PET-MAD-S 1.6 (machine-learned potential) run on matlockite-type BaFCl [P4/nmm], +2.4% shear strain between [001] and [110] (remark: without LO-TO splitting) finished: highest-frequency Γ mode without LO–TO splitting = 277 1/cm
r²SCAN+SOC run on Ti₄Bi₂O₁₁ [C2/m], under biaxial strain of +2% in the (001) plane finished: strain-induced change in total energy = 8.258 meV atom⁻¹, avg. in-plane stress (+ = tension) = 5.309 GPa
optB88-vdW run on RhCaN [P4/mmm] finished: N(E) within ~0.2 eV of EF = 0.498 states/eV per atom, average Fermi velocity = 6.029 10⁵ m/s, GH = 45.95 GPa, isotropic Young's modulus in the Voigt–Reuss–Hill (VRH) scheme = 121.2 GPa, C11 = 101.7 GPa, C12 = 83.82 GPa
G0W0+BSE run on CClN [Pmmn], at 1.5 gigapascals finished: n_BSE(589 nm) = 1.659
r2SCAN run on Zn₆S₂TeSe₃ [P1], uniaxially strained by -0.75% along [001] finished: static dielectric constant κ = 10
r2SCAN run on Ga₈P₇As [P3m1] finished: lowest zone-center optical phonon frequency (negative if imaginary) = 38.81 1/cm, average κL at 300 K = 57.52 W/m·K, phonon thermal conductivity perpendicular to the c-axis at 300 K = 65.97 W/m·K, lattice thermal conductivity parallel to c (300 K) = 40.60 W/m·K, isotropic average of the lattice thermal conductivity tensor at 300 K in the absence of isotopic disorder = 60.57 W/m·K
rVV10 run on orthorhombic CuGeO3 [Pmma], +1% biaxial strain in the (001) plane (remark: not the ground state) finished: largest atomic spin magnetic moment = 0.646 Bohr magnetons, strain-induced change in total energy = 1.227 meV atom⁻¹, avg. in-plane stress (+ = tension) = 1.577 GPa
Hartree-Fock run on VMgNaO₄ [Cmcm] finished: calculated direct gap Eg,dir = 14.20 eV